First-principles data

With DFT-LDA, we obtain for MnPSe3 (manganese phosphorus triselenide) in R-3, No. 148 (remark: not the ground state; doubtful: it includes the strain energy of another functional's geometry) an enthalpy of formation of -0.11 eV atom⁻¹.
Calculations on CuSc in Cmcm with GGA-PBEsol yield an enthalpy of formation of -0.25 eV atom⁻¹.